Within r²SCAN+U, VCr₂O₅ [P1̄, no. 2] is found to have an enthalpy of formation of -2.38 eV/atom.

Within DFT-r2SCAN, ZnLu₃N [Pm3̄m, no. 221] is found to have an enthalpy of formation of -0.95 eV/atom.